First-principles data

Formula  Symmetry  Theory  E_f [eV per atom]
PaAu2Sn  I4/mmm, #139  DFT-r2SCAN  -0.42